DFT results

NiAs-type AlAs (space group P63/mmc), +2% uniaxial strain along [0001] by WC => density of states within about 0.2 eV of the Fermi energy 0.226 states/eV per atom, Fermi-surface average of vF 6.193 10⁵ m/s
SnSi2P3 (space group P1) by r²SCAN+D3(BJ) => E_f -0.08 eV per atom
tetragonal LuScAs2O8 (space group I-4) by DFT-PBEsol => harmonic mean of the directional hole effective masses 1.600 m_e, Voigt–Reuss–Hill shear modulus 76.93 GPa, Hill Young's modulus EH 200.4 GPa, maximum phonon frequency at Γ (simulation cell) 786.2 cm^-1, ΔE_mix vs. I41/a LuAsO4 and I41/a ScAsO4 7.621 meV/atom, Poisson's ratio νH in the Hill approximation 0.302
cubic zirconium monosilicide (space group Pm-3m) by WC => E_f -0.43 eV per atom; vs experiment: ZrSi (phase not stated): formation enthalpy -155 kJ/mol (298 K)
hexagonal BaAuCu (space group P-6m2) by DFT-PBEsol => bulk resistivity at room temperature 15.6 uOhm cm
tetragonal CZTS (space group I-42m), -1.5% uniaxial strain along [100] by DFT (r2SCAN) => computed smallest direct gap 0.322 eV
tetragonal Au2Ag2Al (space group I4/mmm) by DFT-PBEsol => C33 138.5 GPa, C44 59.16 GPa, directionally averaged bare plasma frequency 7.867 eV, in-plane Drude plasma frequency 8.094 eV, c-axis Drude plasma frequency 7.392 eV, (ρλ)_avg over directions 9.938 10⁻¹⁶ Ω m²
tetragonal TiCoPtGa (space group I-4m2), at 2 GPa by DFT-PBEsol (remark: without LO-TO splitting) => top zone-centre optical mode 292 cm^-1
tetragonal Cs5AgBr4 (space group I4/mmm) by DFT-PBEsol => frequency of the lowest Γ-point optical mode (negative values denote imaginary frequencies) 13.80 cm^-1, one-third of the trace of the high-frequency dielectric tensor 3.157, n_avg (long-wavelength limit, mean over directions) 1.777
bismite (bismuth oxide), +0.8% biaxial strain in the (001) plane by DFT-PBEsol => total (electronic + ionic) dielectric constant 34.4; vs experiment: unstrained Bi2O3 (P21/c): static permittivity 18.2 (298 K, at 2 MHz)
CdHg2Zn3Te6 (space group Pmm2) by DFT-PBEsol (remark: without LO-TO splitting) => top zone-centre optical mode 186 cm^-1
monoclinic Sc2GeSe (space group C2/m) by SG4 => atomic volume 20.0 A^3/atom
monoclinic TiTaIr2 (space group Pm) by DFT-PBEsol => incompressibility 247 GPa
trigonal Hf2CN4 (space group P-3m1), +1% uniaxial strain along [0001] by DFT-PBEsol => atomic volume 12.2 A^3/atom
monoclinic CsRbLi2BrCl3 (space group Cm) by M11 => computed smallest direct gap 10.25 eV
orthorhombic CsRb3Sr2Ca2As4 (space group Fmm2) by r²SCAN+D3(BJ)-ATM => computed smallest direct gap 1.663 eV
hexagonal RhAl3 (space group P63/mmc) by hybrid DFT (HSE06) => computed bandgap 0.00 eV
HfMg (space group P4/nmm) by AM05 => density of states within about 0.2 eV of the Fermi energy 0.496 states/eV per atom, Fermi-surface average of vF 4.368 10⁵ m/s
tetragonal B2PAs (space group P-4m2), -1.5% biaxial strain in the (100) plane by DFT (r2SCAN) => energy difference ΔE with respect to the unstrained lattice 7.450 meV/atom, avg. in-plane stress (+ = tension) -6.452 GPa
dolomite-type BaB2SnO6, -1% biaxial strain in the (0001) plane by r²SCAN+SOC => atomic volume 12.9 A^3/atom
wurtzite-derived Mg2SbN3 by DFT-PBEsol => Debye characteristic temperature from elastic data 511.0 K
tetragonal CuNb2Sb3 (space group P-4m2), -1.5% uniaxial strain along [001] by rev-vdW-DF2 => density of states within about 0.2 eV of the Fermi energy 0.558 states/eV per atom, energy difference ΔE with respect to the unstrained lattice 2.555 meV/atom, σ_uniaxial (tensile > 0) -2.809 GPa
RbLiZnS2 (space group C2/c) by DFT-PBEsol (remark: without LO-TO splitting) => top zone-centre optical mode 373 cm^-1
monoclinic gold monosulfide (space group C2/m) by HSE06+D3 => smallest first-neighbour distance of gold 2.292 Å, maximum distance from Au to its first-shell neighbors 2.353 Å